GW (G0W0@r2SCAN) run on MgCN2 (space group R-3m, No. 166), shear strain of +2.25% between the [11-20] and [1-100] directions finished: theoretical E_g = 6.50 eV